reaction MoH2(Cp)* → MoH(Cp)* + H* on Mo/Si-terminated tetragonal MoSi2(110) by optB88-vdW//rev-vdW-DF2 (remark: the same calculation in rev-vdW-DF2 missed its lab check) → forward activation barrier from the adsorbed reactant 0.38 eV